crystal	symmetry	system	theory	result
trigonal AlGa₅N₆	No. 157	+0.75% (0001) biaxial strain	PBE	lowest optical phonon at the zone centre (negative if imaginary) 144.8 cm⁻¹; mean electronic relative permittivity 5.755; long-wavelength refractive index (mean over directions) 2.399; birefringence (extraordinary less ordinary index) 0.025
cubic AgAu₂Sn	No. 216	-	PET-MAD-S 1.6 (machine-learned potential)	lowest optical phonon at the zone centre (negative if imaginary) 71.04 cm⁻¹
rhombohedral ordered AlAs₀.₂₅Sb₀.₇₅	No. 160	(0001) biaxial strain, ε∥ = +3%, ε⊥ = 0	PBEsol	lowest optical phonon at the zone centre (negative if imaginary) 43.54 cm⁻¹
monoclinic BaO₃P	No. 14	-	MACE-MPA-0 (machine-learned potential)	lowest optical phonon at the zone centre (negative if imaginary) 52.52 cm⁻¹
orthorhombic aluminum orthoniobate	No. 65	-	PBE	lowest optical phonon at the zone centre (negative if imaginary) -97.54 cm⁻¹; mean electronic relative permittivity 5.149; long-wavelength refractive index (mean over directions) 2.269
hexagonal Na3Sb	P63/mmc	+2% uniaxial strain along [1-100]	vdW-DF-cx	lowest optical phonon at the zone centre (negative if imaginary) 43.07 cm⁻¹
SrSnS2	P21/c	-	SevenNet-0 (machine-learned potential)	lowest optical phonon at the zone centre (negative if imaginary) 25.08 cm⁻¹
zirconium disulphide	-	nanosheet, uniaxially strained by +1.5% along a shortest lattice vector	LDA	lowest optical phonon at the zone centre (negative if imaginary) 158.5 cm⁻¹